r²SCAN predicts that the vacancy-vacancy pair (VO–VO) in α-Al2O3 (No. 167) (lowest-energy configuration for each charge state) (remark: not checked against measurements) has a lowest eigenvalue of the elastic dipole tensor in charge state 0 (positive for lattice expansion) of -6.3 eV, a second-largest principal component of the elastic dipole tensor for charge state 0 (positive if the defect expands the lattice) of -2.4 eV and a highest principal component of the elastic dipole tensor, P_max (charge state 0, positive for expansion of the host) of -0.8 eV.
r²SCAN predicts that a substitutional Ti impurity at the Al site (TiAl) in wurtzite AlN (lowest-energy configuration for each charge state) (remark: not checked against measurements) has a lowest principal value of the defect elastic dipole, q = -1, Fermi energy at the valence-band maximum (expansion positive) of -1.0 eV, a P2 (principal elastic dipole components ordered P1 ≤ P2 ≤ P3, positive = expansive), q = -1, EF = E_VBM of 15.4 eV and a highest principal component of the elastic dipole tensor, P_max (charge state -1, Fermi level at the valence band maximum, positive for expansion of the host) of 15.4 eV.
DD-r2SCAN gives O on F's site next to interstitial H in CaF2 (Fm-3m) (in its lowest form at each charge) (remark: the pair may not be bound; not checked against measurements) a lowest principal value of the defect elastic dipole, q = +2, Fermi energy at the valence-band maximum (expansion positive) of 7.9 eV, a P2 (principal elastic dipole components ordered P1 ≤ P2 ≤ P3, positive = expansive), q = +2, EF = E_VBM of 9.0 eV and a highest principal component of the elastic dipole tensor, P_max (charge state +2, Fermi level at the valence band maximum, positive for expansion of the host) of 11.4 eV.
HSE gives the vacancy-Mg pair (VN–MgGa) in α-GaN (lowest-energy configuration for each charge state) (remark: not checked against measurements) a lowest eigenvalue of the elastic dipole tensor in charge state 0 (positive for lattice expansion) of 0.6 eV, a second-largest principal component of the elastic dipole tensor for charge state 0 (positive if the defect expands the lattice) of 0.6 eV and a highest principal component of the elastic dipole tensor, P_max (charge state 0, positive for expansion of the host) of 0.9 eV.
r²SCAN gives B at an interstitial site (B_i) in HfO4Si (No. 141) (at the energy minimum of the migration path) (remark: not checked against measurements) a lowest principal value of the defect elastic dipole, q = +3, Fermi energy at the valence-band maximum (expansion positive) of 3.3 eV, a P2 (principal elastic dipole components ordered P1 ≤ P2 ≤ P3, positive = expansive), q = +3, EF = E_VBM of 8.4 eV and a highest principal component of the elastic dipole tensor, P_max (charge state +3, Fermi level at the valence band maximum, positive for expansion of the host) of 12.9 eV.
HSE predicts that Al at an interstitial site (Al_i) in 3C-GaP (at the energy minimum of the migration path) (remark: a rival form or path lies close; not checked against measurements) has a lowest principal value of the defect elastic dipole, q = +1, Fermi energy at the valence-band maximum (expansion positive) of 8.6 eV, a P2 (principal elastic dipole components ordered P1 ≤ P2 ≤ P3, positive = expansive), q = +1, EF = E_VBM of 11.0 eV and a highest principal component of the elastic dipole tensor, P_max (charge state +1, Fermi level at the valence band maximum, positive for expansion of the host) of 11.0 eV.
DD-r2SCAN predicts that the O-H pair (O_i–H_i) in cubic In2O3 (lowest-energy configuration for each charge state) (remark: not checked against measurements) has a lowest principal value of the defect elastic dipole, q = -1, Fermi energy at the valence-band maximum (expansion positive) of 8.1 eV, a P2 (principal elastic dipole components ordered P1 ≤ P2 ≤ P3, positive = expansive), q = -1, EF = E_VBM of 15.9 eV and a highest principal component of the elastic dipole tensor, P_max (charge state -1, Fermi level at the valence band maximum, positive for expansion of the host) of 15.9 eV.
DD-r2SCAN gives interstitial Fe in diamond cubic Si (Fd-3m) (in its lowest form at each charge) a lowest principal value of the defect elastic dipole, q = +1, Fermi energy at the valence-band maximum (expansion positive) of 2.6 eV, a P2 (principal elastic dipole components ordered P1 ≤ P2 ≤ P3, positive = expansive), q = +1, EF = E_VBM of 2.6 eV and a highest principal component of the elastic dipole tensor, P_max (charge state +1, Fermi level at the valence band maximum, positive for expansion of the host) of 3.5 eV.
r²SCAN predicts that Fe on Al's site in theta-CuAl2 (I4/mcm) (remark: not checked against measurements) has a P_min, lowest principal value of the elastic dipole tensor Pij (P > 0 for expansion) of -4.9 eV, an intermediate principal elastic dipole component (sign convention: positive = expansive) of -2.8 eV and a highest principal component of the elastic dipole tensor, P_max (positive for expansion of the host) of -1.2 eV.
DD-r2SCAN predicts that a substitutional Bi impurity at the La site (BiLa) in A-La2O3 (lowest-energy configuration for each charge state) (remark: not checked against measurements) has a lowest principal value of the defect elastic dipole, q = +2, Fermi energy at the valence-band maximum (expansion positive) of -3.2 eV, a P2 (principal elastic dipole components ordered P1 ≤ P2 ≤ P3, positive = expansive), q = +2, EF = E_VBM of -3.2 eV and a highest principal component of the elastic dipole tensor, P_max (charge state +2, Fermi level at the valence band maximum, positive for expansion of the host) of 6.2 eV.
HSE predicts that Cl at an interstitial site (Cl_i) in C (No. 227) (at the energy minimum of the migration path) (remark: the same calculation in r2SCAN missed its lab check) has a lowest principal value of the defect elastic dipole, q = +1, Fermi energy at the valence-band maximum (expansion positive) of 24.4 eV, a P2 (principal elastic dipole components ordered P1 ≤ P2 ≤ P3, positive = expansive), q = +1, EF = E_VBM of 35.2 eV and a highest principal component of the elastic dipole tensor, P_max (charge state +1, Fermi level at the valence band maximum, positive for expansion of the host) of 96.6 eV.
DD-r2SCAN gives the vacancy-Al pair (VN–AlSi) in β-N4Si3 (No. 176) (lowest-energy configuration for each charge state) (remark: not checked against measurements) a lowest principal value of the defect elastic dipole, q = +2, Fermi energy at the valence-band maximum (expansion positive) of 7.9 eV, a P2 (principal elastic dipole components ordered P1 ≤ P2 ≤ P3, positive = expansive), q = +2, EF = E_VBM of 16.5 eV and a highest principal component of the elastic dipole tensor, P_max (charge state +2, Fermi level at the valence band maximum, positive for expansion of the host) of 22.0 eV.
HSE predicts that the P-B pair (PGe–BGe) in diamond-cubic Ge (No. 227) (lowest-energy configuration for each charge state) has a lowest eigenvalue of the elastic dipole tensor in charge state 0 (positive for lattice expansion) of -13.3 eV, a second-largest principal component of the elastic dipole tensor for charge state 0 (positive if the defect expands the lattice) of -12.7 eV and a highest principal component of the elastic dipole tensor, P_max (charge state 0, positive for expansion of the host) of -12.7 eV.
RPBE predicts that a substitutional B impurity at the Si site (BSi) in CaF2-type CoSi2 (remark: not checked against measurements) has a P_min, lowest principal value of the elastic dipole tensor Pij (P > 0 for expansion) of -9.3 eV, an intermediate principal elastic dipole component (sign convention: positive = expansive) of -4.5 eV and a highest principal component of the elastic dipole tensor, P_max (positive for expansion of the host) of -4.5 eV.
RPBE predicts that Mg on Co's site next to a vacancy of Co in hcp Co (P63/mmc) (in the lowest form on its migration path) (remark: a rival form or path lies close; this method missed its lab check) has a P_min, lowest principal value of the elastic dipole tensor Pij (P > 0 for expansion) of 0.3 eV, an intermediate principal elastic dipole component (sign convention: positive = expansive) of 2.1 eV and a highest principal component of the elastic dipole tensor, P_max (positive for expansion of the host) of 6.3 eV.
HSE predicts that the vacancy-As pair (VO–AsGe) in argutite (GeO2) (lowest-energy configuration for each charge state) (remark: the pair may not be bound; not checked against measurements) has a lowest principal value of the defect elastic dipole, q = +3, Fermi energy at the valence-band maximum (expansion positive) of 3.2 eV, a P2 (principal elastic dipole components ordered P1 ≤ P2 ≤ P3, positive = expansive), q = +3, EF = E_VBM of 6.3 eV and a highest principal component of the elastic dipole tensor, P_max (charge state +3, Fermi level at the valence band maximum, positive for expansion of the host) of 13.8 eV.
r²SCAN gives P on N's site next to a vacancy of N in BN (F-43m) (in the lowest form on its migration path) (remark: not checked against measurements) a lowest principal value of the defect elastic dipole, q = +1, Fermi energy at the valence-band maximum (expansion positive) of 10.2 eV, a P2 (principal elastic dipole components ordered P1 ≤ P2 ≤ P3, positive = expansive), q = +1, EF = E_VBM of 28.4 eV and a highest principal component of the elastic dipole tensor, P_max (charge state +1, Fermi level at the valence band maximum, positive for expansion of the host) of 30.2 eV.
r²SCAN predicts that a substitutional Zr impurity at the Sc site (ZrSc) in cubic O3Sc2 (lowest-energy configuration for each charge state) (remark: not checked against measurements) has a lowest principal value of the defect elastic dipole, q = -1, Fermi energy at the valence-band maximum (expansion positive) of 4.7 eV, a P2 (principal elastic dipole components ordered P1 ≤ P2 ≤ P3, positive = expansive), q = -1, EF = E_VBM of 7.4 eV and a highest principal component of the elastic dipole tensor, P_max (charge state -1, Fermi level at the valence band maximum, positive for expansion of the host) of 9.4 eV.
HSE gives P at an interstitial site (P_i) in m-HfO2 (at the energy minimum of the migration path) (remark: not checked against measurements) a lowest principal value of the defect elastic dipole, q = -1, Fermi energy at the valence-band maximum (expansion positive) of 2.6 eV, a P2 (principal elastic dipole components ordered P1 ≤ P2 ≤ P3, positive = expansive), q = -1, EF = E_VBM of 14.4 eV and a highest principal component of the elastic dipole tensor, P_max (charge state -1, Fermi level at the valence band maximum, positive for expansion of the host) of 26.0 eV.
RPBE predicts that the vacancy-Pd pair (VIr–PdIr) in face-centered cubic Ir (at the energy minimum of the migration path) (remark: the same calculation in PBEsol missed its lab check) has a P_min, lowest principal value of the elastic dipole tensor Pij (P > 0 for expansion) of -9.8 eV, an intermediate principal elastic dipole component (sign convention: positive = expansive) of -9.6 eV and a highest principal component of the elastic dipole tensor, P_max (positive for expansion of the host) of -9.0 eV.
DD-r2SCAN predicts that a substitutional Co impurity at the Si site (CoSi) in 4H-CSi (No. 186) (lowest-energy configuration for each charge state) (remark: the spin is unsure; not checked against measurements) has a lowest principal value of the defect elastic dipole, q = -1, Fermi energy at the valence-band maximum (expansion positive) of 3.0 eV, a P2 (principal elastic dipole components ordered P1 ≤ P2 ≤ P3, positive = expansive), q = -1, EF = E_VBM of 5.1 eV and a highest principal component of the elastic dipole tensor, P_max (charge state -1, Fermi level at the valence band maximum, positive for expansion of the host) of 8.8 eV.
HSE predicts that a missing O atom (VO) in baddeleyite (O2Zr) (lowest-energy configuration for each charge state) (remark: not checked against measurements) has a lowest principal value of the defect elastic dipole, q = +2, Fermi energy at the valence-band maximum (expansion positive) of -5.1 eV, a P2 (principal elastic dipole components ordered P1 ≤ P2 ≤ P3, positive = expansive), q = +2, EF = E_VBM of 2.9 eV and a highest principal component of the elastic dipole tensor, P_max (charge state +2, Fermi level at the valence band maximum, positive for expansion of the host) of 5.3 eV.
r²SCAN predicts that Al on Zn's site in wurtzite ZnO (P63mc) (in its lowest form at each charge) (remark: not checked against measurements) has a lowest principal value of the defect elastic dipole, q = +1, Fermi energy at the valence-band maximum (expansion positive) of -2.0 eV, a P2 (principal elastic dipole components ordered P1 ≤ P2 ≤ P3, positive = expansive), q = +1, EF = E_VBM of -1.1 eV and a highest principal component of the elastic dipole tensor, P_max (charge state +1, Fermi level at the valence band maximum, positive for expansion of the host) of -1.1 eV.
DD-r2SCAN gives a substitutional Al impurity at the Si site (AlSi) in zircon (O4SiZr) (lowest-energy configuration for each charge state) (remark: not checked against measurements) a lowest principal value of the defect elastic dipole, q = -1, Fermi energy at the valence-band maximum (expansion positive) of 5.7 eV, a P2 (principal elastic dipole components ordered P1 ≤ P2 ≤ P3, positive = expansive), q = -1, EF = E_VBM of 5.7 eV and a highest principal component of the elastic dipole tensor, P_max (charge state -1, Fermi level at the valence band maximum, positive for expansion of the host) of 13.4 eV.
HSE gives Os on Mg's site in MgO (Fm-3m) (in its lowest form at each charge) (remark: the supercell may bias an open shell's anisotropy; not checked against measurements) a lowest principal value of the defect elastic dipole, q = +2, Fermi energy at the valence-band maximum (expansion positive) of 4.7 eV, a P2 (principal elastic dipole components ordered P1 ≤ P2 ≤ P3, positive = expansive), q = +2, EF = E_VBM of 5.7 eV and a highest principal component of the elastic dipole tensor, P_max (charge state +2, Fermi level at the valence band maximum, positive for expansion of the host) of 5.7 eV.
HSE predicts that a vacancy of Zn in zinc-blende ZnS (F-43m) (in its lowest form at each charge) (remark: not checked against measurements) has a lowest eigenvalue of the elastic dipole tensor in charge state 0 (positive for lattice expansion) of -3.2 eV, a second-largest principal component of the elastic dipole tensor for charge state 0 (positive if the defect expands the lattice) of 2.2 eV and a highest principal component of the elastic dipole tensor, P_max (charge state 0, positive for expansion of the host) of 4.4 eV.
HSE gives the H-F pair (H_i–F_O) in α-quartz O2Si (lowest-energy configuration for each charge state) (remark: not checked against measurements) a lowest eigenvalue of the elastic dipole tensor in charge state 0 (positive for lattice expansion) of 1.5 eV, a second-largest principal component of the elastic dipole tensor for charge state 0 (positive if the defect expands the lattice) of 5.2 eV and a highest principal component of the elastic dipole tensor, P_max (charge state 0, positive for expansion of the host) of 9.1 eV.
HSE predicts that a substitutional Pt impurity at the Si site (PtSi) in zinc blende Si0.5Ge0.5 (atomically ordered alloy, global-minimum geometry for each charge state q) (remark: the spin is unsure; not checked against measurements) has a lowest principal value of the defect elastic dipole, q = -1, Fermi energy at the valence-band maximum (expansion positive) of -6.3 eV, a P2 (principal elastic dipole components ordered P1 ≤ P2 ≤ P3, positive = expansive), q = -1, EF = E_VBM of -0.5 eV and a highest principal component of the elastic dipole tensor, P_max (charge state -1, Fermi level at the valence band maximum, positive for expansion of the host) of 8.7 eV.
RPBE predicts that a substitutional Zr impurity at the Co site (ZrCo) in FeSi-type CoSi (remark: not checked against measurements) has a P_min, lowest principal value of the elastic dipole tensor Pij (P > 0 for expansion) of 21.0 eV, an intermediate principal elastic dipole component (sign convention: positive = expansive) of 21.0 eV and a highest principal component of the elastic dipole tensor, P_max (positive for expansion of the host) of 27.6 eV.
GGA-PBEsol predicts that the vacancy-As pair (VSi–AsSi) in CaF2-type NiSi2 (at the energy minimum of the migration path) (remark: not checked against measurements) has a P_min, lowest principal value of the elastic dipole tensor Pij (P > 0 for expansion) of -7.5 eV, an intermediate principal elastic dipole component (sign convention: positive = expansive) of -6.1 eV and a highest principal component of the elastic dipole tensor, P_max (positive for expansion of the host) of -3.1 eV.
DD-r2SCAN predicts that a substitutional Co impurity at the Hf site (CoHf) in ordered Hf0.5Zr0.5O2 (No. 7) (atomically ordered alloy, global-minimum geometry for each charge state q) (remark: the supercell may bias an open shell's anisotropy; not checked against measurements) has a lowest principal value of the defect elastic dipole, q = -3, Fermi energy at the valence-band maximum (expansion positive) of 2.0 eV, a P2 (principal elastic dipole components ordered P1 ≤ P2 ≤ P3, positive = expansive), q = -3, EF = E_VBM of 10.9 eV and a highest principal component of the elastic dipole tensor, P_max (charge state -3, Fermi level at the valence band maximum, positive for expansion of the host) of 14.5 eV.
GGA-PBEsol gives a substitutional W impurity at the Ti site (WTi) in C54 Si2Ti (No. 70) (remark: not checked against measurements) a P_min, lowest principal value of the elastic dipole tensor Pij (P > 0 for expansion) of -3.0 eV, an intermediate principal elastic dipole component (sign convention: positive = expansive) of -2.4 eV and a highest principal component of the elastic dipole tensor, P_max (positive for expansion of the host) of -2.3 eV.